Calculated properties

formula, symmetry, theory, net magnetic moment μ [Bohr magnetons per atom]
Ni3RhPt2, C2/m, r2SCAN, 0.59
trigonal Sc₂HgB₃, P-3m1, r2SCAN+rVV10, 0.00
hexagonal CsBC₇, P6₃/mmc, PBEsol, 0.00
rhombohedral MgAl₂Se₂S₂, R-3m, HSE06+D3, 0.00